Within LDA, rhombohedral lanthanum bismuth scandium oxide (LaBi2ScO6) (R3) (remark: doubtful: it includes the strain energy of another functional's geometry) is found to have a formation energy of -2.6 eV per atom. Within LDA, tetragonal YSbO4 (I4_1/amd) is found to have a formation energy of -2.4 eV per atom. Within r2SCAN, trigonal GeSi2C2Sn (P3m1) (remark: doubtful: it includes the strain energy of another functional's geometry) is found to have a formation energy of 0.4 eV per atom. Within PBEsol, monoclinic silver tin phosphide (Ag3SnP7) (P2_1/m) is found to have a formation energy of -0.1 eV per atom. Within PBEsol, rhombohedral lanthanum yttrium aluminum oxide (LaYAl2O6) (R32) is found to have a formation energy of -3.4 eV per atom. rhombohedral TaSiC2 (R3m) was studied in AM05, where its formation energy equals 0.1 eV per atom. rhombohedral yttrium indium oxide (YInO3) (R32) was studied in MACE-MPA-0 (machine-learned potential), where its formation energy equals -2.7 eV per atom. monoclinic Ni2Pd2GeSi3 (Pm) was studied in PBE, where its formation energy equals -0.5 eV per atom.